Simulation summary

| compound | symmetry | method | G [GPa] | Young's modulus [GPa] |
|---|---|---|---|---|
| K4Mg2OsTaO6F6 | P3m1 | r2SCAN+rVV10 | 48 | 122 |